{"formula": "amorphous 10:1:1 indium-gallium-zinc oxide", "case": "free of defects", "xc": "HSE06 ΔSCF on r2SCAN geometries", "remark": "such values missed their lab check; a learned potential made the glass", "change in the mean binding-energy difference O 1s less Ga 2p (relative to crystalline β-Ga2O3, mean over 7 quenched samples) [eV]": -0.45, "change in the mean binding-energy difference O 1s less Ga 2p (relative to crystalline β-Ga2O3, lowest of 7 quenched samples) [eV]": -0.54, "change in the mean binding-energy difference O 1s less Ga 2p (relative to crystalline β-Ga2O3, highest of 7 quenched samples) [eV]": -0.32, "scatter (1σ) of the change in the mean binding-energy difference O 1s less Ga 2p (over 7 quenched samples) [eV]": 0.09, "change in the mean binding-energy difference O 1s less In 3d (relative to crystalline In2O3, mean over 7 quenched samples) [eV]": -0.10, "change in the mean binding-energy difference O 1s less In 3d (relative to crystalline In2O3, lowest of 7 quenched samples) [eV]": -0.18}
{"formula": "amorphous In-Ga-Zn oxide (In:Ga:Zn = 2:1:2)", "case": "defect-free", "xc": "r2SCAN ΔSCF", "remark": "such values missed their lab check; a learned potential made the glass", "change in the mean binding-energy difference O 1s less Ga 2p (relative to crystalline β-Ga2O3, mean over 7 quenched samples) [eV]": -0.35, "change in the mean binding-energy difference O 1s less Ga 2p (relative to crystalline β-Ga2O3, lowest of 7 quenched samples) [eV]": -0.43, "change in the mean binding-energy difference O 1s less Ga 2p (relative to crystalline β-Ga2O3, highest of 7 quenched samples) [eV]": -0.27, "scatter (1σ) of the change in the mean binding-energy difference O 1s less Ga 2p (over 7 quenched samples) [eV]": 0.05, "change in the mean binding-energy difference O 1s less In 3d (relative to crystalline In2O3, mean over 7 quenched samples) [eV]": 0.08, "change in the mean binding-energy difference O 1s less In 3d (relative to crystalline In2O3, lowest of 7 quenched samples) [eV]": 0.01}
{"formula": "amorphous Ga-Zn oxide (Ga:Zn = 1:5)", "case": "defect-free, quenched sample 6", "xc": "HSE06 ΔSCF on r2SCAN geometries", "remark": "such values missed their lab check; a learned potential made the glass", "change in the mean binding-energy difference O 1s less Ga 2p (relative to crystalline β-Ga2O3) [eV]": -0.25, "change in the mean binding-energy difference O 1s less Zn 2p (relative to crystalline ZnO) [eV]": -0.41}